First-principles data

r2SCAN+rVV10 run on Li3Sr2USe6 (space group C2/m) finished: volume = 25.3 Å³/atom
r2SCAN+rVV10 run on Sr3GaO (space group #221) finished: volume = 26.5 Å³/atom